GGA-PBE predicts that Hg4 S2 Se1 Te1 (space group P3m1) (P3m1 atomic arrangement with 30% mixed pairs) has an energy relative to the P3m1 order with 20% unlike pairs of -0.156 meV/atom.
SevenNet-0 (machine-learned potential) predicts that Cd1 Ge1 Hf1 Mg1 O6 (space group R3) has a lowest optical phonon at the zone centre (negative if imaginary) of 86.31 cm⁻¹.